Simulation summary

| Formula | System | Functional | Remark | Result |
|---|---|---|---|---|
| hydroxylated (-111) surface of monoclinic HfO2 with 2.3 terminal and 2.3 bridging OH groups per nm² | Cl atom (bonded to Mo, and to Hf of the surface; Cl-Mo 2.77 Å, Cl-surface Hf 2.56 Å) of intact adsorbed MoOCl4, adsorbate coverage of 0.76 per nm² | r2SCAN ΔSCF on r2SCAN+rVV10 geometries | not checked against measurements; partly dissociated, with a bond stretched by over 18%; a bond of the surface opens | Cl 2p3/2 BE shift (reference: Cl attached to Mo in MoOCl4 vapor) -2.40 eV; Cl 2p3/2 XPS shift due to initial-state effects, relative to Mo-bound Cl in MoOCl4 vapor -1.60 eV; screening term in ΔE_B(Cl 2p3/2) relative to Mo-bound Cl in MoOCl4(g) -0.80 eV |
| amorphous InGaZnO4 | Zn atom (bonded to 4 O; 3.73 Å from the defect) at interstitial H (charge -1; as a hydroxyl; nearest metals Zn at 2.4 Å, Ga at 2.6 Å, In at 2.6 Å, In at 2.9 Å and Zn at 3.2 Å) | LAK on r2SCAN geometries | such values missed their lab check; a learned potential made the glass; it may ionize in a larger cell; metals trap two of the electrons, and in HSE06 such forms are almost never as stable as charge +1; includes a lasting rearrangement of the glass | QCC C_Q for Zn-67 -16.8 MHz |